Calculated properties

| Crystal | Space group | Case | Theory | Remark | Result | expt. |
|---|---|---|---|---|---|---|
| NiPd5GeSi2(010) | Amm2, No. 38 | slab thickness = 11.3 Å | r2SCAN+rVV10 | - | specific surface energy 1.83 J/m^2 | - |
| ZnSO4 | Pnma | As substituting for O (site 2 of 3), 3.12% As | r²SCAN | - | total spin magnetic moment of the cell 1 μB; maximum local spin moment 0.423 μB | - |
| TiO (titanium monoxide) | P-62m, No. 189 | Ru_Ti (6-fold site), 1 of 18 replaced | PBEsol | - | density of states within about 0.4 eV of the Fermi energy 0.232 states/eV per atom | - |
| VTaSi | P4/nmm, No. 129 | - | PET-MAD-S 1.6 (machine-learned potential) | - | V/N 14.5 Å³/atom | - |
| Sr2AuBi | P4/mmm | neutral Au interstitial, 32-atom cell | HSE06 | - | density of states within about 0.4 eV of the Fermi energy 0.258 states/eV per atom | - |
| Pd3B2 | R-3c, No. 167 | - | LDA | - | density of states within about 0.4 eV of the Fermi energy 0.189 states/eV per atom | - |
| LaPd6Te2 | Cm | neutral Pd-on-Te antisite (5-fold site), 36-atom cell | HISS | - | density of states within about 0.4 eV of the Fermi energy 0.374 states/eV per atom | - |
| OsLaNaH6 | F-43m, No. 216 | Ba_Na, 1 of 8 replaced | PBEsol | doubtful: the moment doesn't fit the electron count, so bands are partly filled on this k-mesh | total spin magnetic moment of the cell 0.775 μB; maximum local spin moment 0.025 μB | - |
| Ta2NbZrSiGe | Imm2, No. 44 | - | PBEsol | - | density of states within about 0.4 eV of the Fermi energy 0.464 states/eV per atom; ΔE_mix vs. P4mm ZrNbTa2Ge2 and P4mm ZrNbTa2Si2 0.658 meV atom⁻¹ | - |
| Pt2Cu13 | P-1 | (001) surface, 10.9 Å film | rev-vdW-DF2 | - | vacuum work function 4.91 eV | - |
| CrB-type strontium monogermanide | - | Ca_Sr, 1 of 16 replaced | r²SCAN | - | density of states within about 0.4 eV of the Fermi energy 0.338 states/eV per atom | - |
| W4V5Nb(110) | P4/mmm, No. 123 | slab thickness = 6.5 Å | PET-OMAD-S (machine-learned potential) | - | specific surface energy 2.95 J/m^2 | - |
| HfTaSSe3 | P3m1 | neutral Hf vacancy, 24-atom cell, from the pure elements | r²SCAN | doubtful: it includes the strain energy of another functional's geometry | energy of formation 7.13 eV | - |
| TlNaFr2F6 | Fm-3m, No. 225 | v_Tl^{0}, 40-atom host supercell | HSE06 | - | calculated max. energy gap near E_F 5.247 eV; total spin magnetic moment of the cell 3 μB | - |
| HfCoSi2 | Cmcm | - | GAM | - | density of states within about 0.2 eV of the Fermi energy 0.393 states/eV per atom | - |
| Au3SrSi2(100) | C2/m, No. 12 | slab thickness = 21.9 Å | PBEsol | - | vacuum work function 3.77 eV | - |
| YGe(100) | Pnma, No. 62 | slab thickness = 15.8 Å | PBEsol | - | vacuum work function 2.45 eV | - |
| Cu4YP2(001) | P42/mnm, No. 136 | slab thickness = 3.7 Å | r²SCAN | - | vacuum work function 3.56 eV | - |
| Sn2Ge3S2Se3(010) | Cm, No. 8 | slab thickness = 7.9 Å | PBEsol+SOC | doubtful: it includes the strain energy of another functional's geometry | specific surface energy 0.28 J/m^2 | - |
| CdF2 (cadmium(II) fluoride) | P42/mnm, No. 136 | (110) face, slab thickness = 10.8 Å | PBEsol | - | calculated band gap 2.44 eV | bulk CdF2 (Fm-3m): band gap = 8.0 eV (approximate) |
| Cr4VTe8 | P-3m1 | Sb substituting for Te (4-fold site), 1 in 16 | PBEsol | - | ΔE_sub 0.59 eV | - |
| Al3In5P7Sb | Pm, No. 6 | - | r²SCAN | - | unit-cell edge length a 7.136 Å; unit-cell parameter b 4.121 Å; c 13.62 Å | - |
| ordered Sn0.25Ge0.75(110) | I-42d, No. 122 | H-capped slab of thickness 6.3 Å | PBEsol | - | conduction band minimum below the vacuum level 3.59 eV | - |
| WTaS3Se | Pm, No. 6 | Te_S (site 6 of 6), 1 of 12 replaced | LDA | doubtful: the cells may differ in a second way, such as a distortion that only some of them made, so their differences needn't come from the stated change | density of states within about 0.4 eV of the Fermi energy 0.462 states/eV per atom | - |
| Mn2BaC2(100) | I4/mmm, No. 139 | slab thickness = 8.9 Å | PBEsol+DMFT | - | largest local d moment surviving at long times in the paramagnet 1.315 μB; highest instantaneous on-site magnetic moment of the d electrons 2.263 μB; quasiparticle mass enhancement 2.019 | - |
| SrB2C2 | I4/mcm, No. 140 | - | HISS | - | calculated band gap 1.14 eV | - |
| CrMo(010) | Cmmm, No. 65 | slab thickness = 8.5 Å | TASK | - | density of states within about 0.2 eV of the Fermi energy 0.884 states/eV per atom | - |
| Bi2Ni4Zr3Sb2 | Fmm2, No. 42 | Nb_Zr (site 2 of 2), 1 of 9 replaced | r²SCAN | - | unit-cell edge length a 8.635 Å; unit-cell parameter b 8.633 Å; c 12.18 Å; mean dopant-site bond length (CN = 4) 2.518 Å; per-atom volume change ΔV/V_0 -0.677 % | - |
| anti-B-sesquioxide-type magnesium nitride(100) | - | slab thickness = 15.3 Å | r²SCAN | - | conduction band minimum below the vacuum level 3.18 eV | - |
| VY2O5 | C2/c, No. 15 | - | PBEsol | - | maximum local spin moment 0.695 μB | - |
| AuFr5Br4(100) | I4/mmm, No. 139 | slab thickness = 5.2 Å | r²SCAN | - | specific surface energy 0.16 J/m^2 | - |
| Sr3Ag11 | C2/m | La substituting for Sr (16-fold site), 1 in 6 | PBEsol | - | density of states within about 0.4 eV of the Fermi energy 0.372 states/eV per atom | - |